Computed values

We ran DFT-PBEsol on a dilute Sr dopant in Hf₂Nb₂Rh (space group I4/mmm, tetragonal) and found that its heat of solution of strontium on the hafnium sublattice is 2.76 eV, its solution energy of Sr on the Hf site at saturation is 2.76 eV and its volume change per Sr atom substituting for Hf is 9.6 Å^3.

When a neutral Ni vacancy (V_Ni) in nickel tantalate (space group P4₂/mnm, tetragonal) is calculated with DFT-r2SCAN, the vacancy-induced change in total magnetic moment is 2.36 Bohr magnetons.

When the (100) surface of BaAu2Bi4 (space group P42/mnm) is calculated with r2SCAN+rVV10, the work function is 3.4 eV.

We ran DFT-r2SCAN on NaCo₂Al₉ (space group P6/mmm, hexagonal) and found that its transport spin polarization (negative if minority spins dominate) is 0.00 %, its lowest plasma frequency ωp along any direction is 3.06 eV, its maximum plasma frequency over all directions is 4.58 eV, its ρλ product is 25.6 10⁻¹⁶ Ω m², its ρ0λ along the optimal transport axis is 16.4 10⁻¹⁶ Ω m² and its resistivity–mean free path product along the least favorable axis is 35.8 10⁻¹⁶ Ω m².